With hybrid DFT (HSE06), we obtain for a Pd(Pt) center in Zn2PtBa2 (C2/m, No. 12) (1 in every 6 substituted) a density of states within about 0.4 eV of the Fermi level of 0.555 states/eV per atom.
With hybrid DFT (HSE06), we obtain for Pd12NbZrSb2 (I4/mmm, No. 139) a density of states within about 0.4 eV of the Fermi level of 0.357 states/eV per atom and an energy of mixing from ZrPd6Sb and NbPd6Sb in the P4/mmm structure of -1.582 meV/atom.
With r2SCAN+rVV10, we obtain for a neutral O interstitial in CaMgIn (I4/mmm) (30-atom cell) a density of states within about 0.4 eV of the Fermi level of 0.592 states/eV per atom.
Calculations on a Ni(Hf)⁰ center (14-fold site) in AlNiPdHf (P-6m2, No. 187) (32 atoms per supercell) with DFT-PBEsol yield a density of states within about 0.4 eV of the Fermi level of 0.577 states/eV per atom.
With DFT (r2SCAN), we obtain for RuSn8 (P-62m) a density of states within about 0.4 eV of the Fermi level of 0.532 states/eV per atom, an elastic constant C11 of 53.01 GPa, an elastic constant C12 of 60.33 GPa, an elastic constant C13 of 46.34 GPa, an elastic constant C33 of 78.42 GPa and an elastic constant C44 of 12.02 GPa.
Calculations on CaRuNiSi2 (I-4m2) with HSEsol yield a density of states within about 0.4 eV of the Fermi level of 0.264 states/eV per atom.
With rMS-RPBEl, we obtain for ordered Hf0.5Zr0.5Cr2 (F-43m, No. 216) a density of states within about 0.4 eV of the Fermi level of 0.792 states/eV per atom.
With r2SCAN+SOC, we obtain for LuY7AsP3Te4 (C2/m, No. 12) (far configuration) a density of states within about 0.4 eV of the Fermi level of 0.344 states/eV per atom.
With DFT (LDA), we obtain for Sc6Se5S (C2/m, No. 12) a density of states within about 0.4 eV of the Fermi level of 0.382 states/eV per atom.
Calculations on a neutral Cu vacancy in CrPt6Cu (Fm-3m) (32-atom cell) with DFT (r2SCAN) yield a density of states within about 0.4 eV of the Fermi level of 1.037 states/eV per atom, a spin polarisation near the Fermi level of 14.66 % and a largest spin moment on one atom of 3.327 μB.
Calculations on Bi substituting for Sb (next to 2 Mo, 3 Sb and 1 V) in VMoSb4 (Cm) (1 in 24) with N12 yield a density of states within about 0.4 eV of the Fermi level of 0.526 states/eV per atom.
With hybrid DFT (HSE06), we obtain for a Va(N)⁰ center (site 5 of 5) in NbTi5CN5 (P3m1, No. 156) (48 atoms per supercell) (remark: doubtful: the k-mesh, or the interpolation on it, may be too coarse) a density of states within about 0.4 eV of the Fermi level of 0.310 states/eV per atom.
Calculations on a Ge(As) center (site 3 of 5) in ordered MoP0.75As1.25 (Cm, No. 8) (1 in every 15 substituted) with DFT-PBEsol yield a density of states within about 0.4 eV of the Fermi level of 0.328 states/eV per atom.
Calculations on GaAl5Cu4Sc2 (Cmmm, No. 65) with r2SCAN+SOC yield a density of states within about 0.4 eV of the Fermi level of 0.278 states/eV per atom and an energy of mixing from ScCu2Al3 and ScCu2Ga3 in the P6/mmm structure of -7.338 meV/atom.
Calculations on TaMo10 (C2/m) with rev-vdW-DF2 yield a density of states within about 0.4 eV of the Fermi level of 0.601 states/eV per atom.
Calculations on CuCdZn2O4 (P3m1) with DFT-PBEsol yield a density of states within about 0.4 eV of the Fermi level of 0.477 states/eV per atom, a spin polarisation near the Fermi level of -15.07 % and a largest spin moment on one atom of 0.190 μB.
Calculations on a S(W)⁰ center in MoWNbS6 (P3m1, No. 156) (36 atoms per supercell) with HSE12 yield a density of states within about 0.4 eV of the Fermi level of 0.269 states/eV per atom.
With hybrid DFT (HSE06), we obtain for a neutral Sr vacancy (10-fold site) in SrRuO3 (C2221) (40-atom cell) a density of states within about 0.4 eV of the Fermi level of 0.343 states/eV per atom.
Calculations on a Pt(Pd) center (9-fold site) in Pb2Pd3Te2 (Pmmn, No. 59) (1 in every 12 substituted) with DFT (r2SCAN) yield a density of states within about 0.4 eV of the Fermi level of 0.301 states/eV per atom.
With hybrid DFT (HSE06), we obtain for Y5Ge3C (P63/mcm, No. 193) a density of states within about 0.4 eV of the Fermi level of 0.415 states/eV per atom.
With TM, we obtain for CuPt7 (Fm-3m, No. 225) a density of states within about 0.4 eV of the Fermi level of 1.157 states/eV per atom.
Calculations on an O(N) center (next to 3 Sc and 3 Zr) in Zr5Sc3N8 (R-3m, No. 166) (1 in every 16 substituted) with DFT (r2SCAN) yield a density of states within about 0.4 eV of the Fermi level of 0.278 states/eV per atom.
Calculations on a Ti(Mo) center in Al5Mo (P6322, No. 182) (1 in every 6 substituted) with hybrid DFT (HSE06) yield a density of states within about 0.4 eV of the Fermi level of 0.185 states/eV per atom.
Calculations on Sc4TaS2 (Cmcm) with OFR2 yield a density of states within about 0.4 eV of the Fermi level of 0.839 states/eV per atom.
Calculations on a Sc(W) center (site 1 of 2) in MoW2NbTe8 (P3m1, No. 156) (1 in every 6 substituted) with rVV10 yield a density of states within about 0.4 eV of the Fermi level of 0.486 states/eV per atom.
Calculations on alpha-titanium(II) oxide (C2/m, No. 12) with DFT-PBEsol (remark: doubtful: the average over energy may be far from the value at the Fermi level itself, and can even change the other way) yield a density of states within about 0.4 eV of the Fermi level of 0.434 states/eV per atom.
Calculations on a neutral Au-on-Zn antisite (10-fold site) in CaAu2Zn5 (Immm) (24-atom cell) with hybrid DFT (HSE06) yield a density of states within about 0.4 eV of the Fermi level of 0.330 states/eV per atom.
Calculations on Ni2HfSi2 (I4/mmm, No. 139) with r2SCAN+SOC yield a density of states within about 0.4 eV of the Fermi level of 0.538 states/eV per atom.
With HSEsol, we obtain for a Nb(Co)⁰ center (site 6 of 6) in Co8MoNb3 (Cm, No. 8) (36 atoms per supercell) a density of states within about 0.4 eV of the Fermi level of 0.815 states/eV per atom.
Calculations on In2CdAlAg4La2 (P4mm, No. 99) with optB86b-vdW yield a density of states within about 0.4 eV of the Fermi level of 0.693 states/eV per atom.
Calculations on Co3GaAlIn2 (C2/m) with DFT-PBEsol yield a density of states within about 0.4 eV of the Fermi level of 0.606 states/eV per atom, a spin polarisation near the Fermi level of -2.20 %, a largest spin moment on one atom of 0.351 μB and an energy of mixing from Co3GaAl3 and Co3GaIn3 in the R-3m structure of 36.31 meV/atom.
Calculations on a Se(O) center (3-fold site) in Bi2RuNaO6 (R3, No. 146) (1 in every 18 substituted) with DFT (r2SCAN) yield a density of states within about 0.4 eV of the Fermi level of 0.463 states/eV per atom.